Simulation summary

Compound  Space group  System  Theory  Result
Ga3As2PO12  C2  -  PBEsol  formation enthalpy -1.75 eV/atom
ordered Sc0.5In0.5N  C2/m  (100) face, d_slab = 14.5 Å  PET-OMat-S+D3(BJ) (machine-learned potential)  specific surface energy 2.37 J m-2
ordered HfSn0.5Si0.5O4  Pm  -  PBEsol  formation enthalpy -2.79 eV/atom
ordered Mg0.75Zn0.25Te  P-43m  -  RPBE  calculated bandgap 1.85 eV